Computed values

When the reaction MoCl* → Mo* + Cl* on Mo(110) precovered with 23.2 B per nm² (1.12 nm² cell) is calculated with RPBE//rev-vdW-DF2 (remark: this method puts whole depositions too far uphill), the energy of reaction with all species adsorbed separately is 1.58 eV.
When the reaction HI* + O* → OH* + I* on Ru(0001) precovered with 11.8 O per nm² (1.02 nm² cell) is calculated with rev-vdW-DF2 (remark: not checked against measurements), the energy of reaction with all species adsorbed separately is -1.17 eV.